YRu2P2 (space group I4/mmm)
functional: RPA@PBEsol
remark: doubtful: it includes the strain energy of another functional's geometry
heat of formation: -1.04 eV/atom

Mg2Hg4Se5S (space group Cm)
functional: DFT-PBEsol
heat of formation: -0.55 eV/atom

Ga2Ge2O7 (space group C2/m)
functional: DFT-HSE06
heat of formation: -1.75 eV/atom

CsRbV2N4 (space group F-43m)
functional: rev-vdW-DF2
heat of formation: -0.90 eV/atom

Rh6SnSb (space group Fm-3m)
functional: DFT-HSE06
remark: doubtful: it includes the strain energy of another functional's geometry
heat of formation: -0.43 eV/atom

KMgAgTe2 (space group I-4m2)
functional: DFT-HSE06
remark: doubtful: it includes the strain energy of another functional's geometry
heat of formation: -0.89 eV/atom

Na2ThPbSeS3 (space group Pm)
functional: DFT-PBEsol
heat of formation: -1.33 eV/atom

TiY3N4 (space group Pm)
functional: DFT (LDA)
heat of formation: -1.93 eV/atom